Simulation summary

r²SCAN gives Ba5Pd2Bi (I4/mcm) an elastic tensor component C11 of 39.0 GPa, an elastic tensor component C12 of 19.5 GPa, an elastic tensor component C13 of 17.0 GPa, an elastic tensor component C33 of 32.2 GPa, an elastic tensor component C44 of 10.4 GPa and an elastic tensor component C66 of 8.0 GPa.